Calculated properties

crystal, system, theory, remark, result
"Si(111), with one H on each top Si atom, after replacing 5.2 H per nm² by Cl", "reaction H(surface) + HCl(g) → Cl(surface) + H2(g), 1.15 nm² cell", HSE06//r2SCAN+rVV10, r2SCAN+rVV10 missed its lab check on metals, mean reaction energy (from zero up to this coverage) -0.61 eV; mean reaction energy (from 2.6 per nm² up to this coverage) -0.56 eV
"Cl-substituted α-Al₂O₃(0001) (initially bare, 5.1 O replaced per nm², 2 Cl per replaced O)", "reaction O(surface) + Cl2(g) → 2 Cl(surface) + 1/2 O2(g), 1.37 nm² slab cell", r2SCAN+rVV10, "not checked against measurements; a rebuilt layer, which a real surface needn't reach", mean reaction energy (from zero up to this coverage) -0.33 eV
"F-covered Cu(111) at a coverage of 27.3 F atoms/nm², starting from the clean surface", "reaction F(g) → F(surface), 0.66 nm² slab cell", rev-vdW-DF2//r2SCAN+rVV10, "r2SCAN+rVV10 missed its lab check; a rebuilt layer, which a real surface needn't reach; its electronic state is in doubt", mean reaction energy (from zero up to this coverage) -3.64 eV
"Si₀.₅Ge₀.₅(100)-(2×1) with one H on each dimer atom, after exchanging 6.5 H per nm² for Cl", "reaction H(surface) + 1/2 Cl2(g) → Cl(surface) + 1/2 H2(g), 1.23 nm² slab cell", HSE06//r2SCAN+rVV10, r2SCAN+rVV10 missed its lab check on metals; one random arrangement of the alloy, mean reaction energy (from zero up to this coverage) -1.48 eV
"initially bare α-quartz SiO2(0001), closed by siloxane bridges, after replacing 2.8 O per nm² by 2 F each", "reaction O(surface) + 2 HF(g) → 2 F(surface) + H2O(g), 1.44 nm² cell", rev-vdW-DF2//r2SCAN+rVV10, "not checked against measurements; a rebuilt layer, which a real surface needn't reach", mean reaction energy (from zero up to this coverage) -1.27 eV; mean reaction energy (from 1.4 per nm² up to this coverage) -0.88 eV
"AlN(10-10), with one OH on each top Al and one H on each top N, after adsorbing 8.6 HF per nm²", "reaction HF(g) → HF(surface, split or whole), 0.93 nm² slab cell", RPBE//r2SCAN+rVV10, "not checked against measurements; a rebuilt layer, which a real surface needn't reach; the starting surface has a lower form", mean reaction energy (from zero up to this coverage) -1.52 eV; mean reaction energy (from 6.5 per nm² up to this coverage) -0.81 eV
restructured bare (010)-oriented beta-Ga₂O₃ surface after exchanging 2.9 × 10¹⁴ O atoms/cm² for 2 Br apiece, "reaction O(surface) + Br2(g) → 2 Br(surface) + 1/2 O2(g), 1.37 nm² slab cell", RPBE//r2SCAN+rVV10, "not checked against measurements; a rebuilt layer, which a real surface needn't reach", mean reaction energy (from zero up to this coverage) -0.43 eV
"initially bare Mo(110), after adsorbing 7.2 N per nm²", "reaction N(g) → N(surface), 0.84 nm² cell", rev-vdW-DF2//r2SCAN+rVV10, r2SCAN+rVV10 missed its lab check, mean reaction energy (from zero up to this coverage) -6.92 eV
"initially bare MgO(100), after adsorbing 8.5 HCl per nm²", "reaction HCl(g) → HCl(surface, split or whole), 1.41 nm² cell", rev-vdW-DF2//r2SCAN+rVV10, "not checked against measurements; a rebuilt layer, which a real surface needn't reach", mean reaction energy (from zero up to this coverage) -1.14 eV; mean reaction energy (from 5.7 per nm² up to this coverage) -1.08 eV
"initially bare Ru(0001), after adsorbing 15.9 S per nm²", "reaction 1/2 S2(g) → S(surface), 0.76 nm² cell", RPBE//r2SCAN+rVV10, "r2SCAN+rVV10 missed its lab check; a rebuilt layer, which a real surface needn't reach", mean reaction energy (from zero up to this coverage) -1.40 eV; mean reaction energy (from 11.9 per nm² up to this coverage) -0.35 eV
initially bare C-type (bixbyite) In₂O₃(111) after 2-for-1 substitution of Br for O at 0.6 O sites per square nanometer, "reaction O(surface) + 2 HBr(g) → 2 Br(surface) + H2O(g), 1.78 nm² slab cell", RPBE//r2SCAN+rVV10, not checked against measurements, mean reaction energy (from zero up to this coverage) -2.53 eV
"initially bare NiAl(110), after adsorbing 4.3 O per nm²", "reaction H2O(g) → O(surface) + H2(g), 0.92 nm² cell", rev-vdW-DF2//r2SCAN+rVV10, r2SCAN+rVV10 missed its lab check, mean reaction energy (from zero up to this coverage) -1.10 eV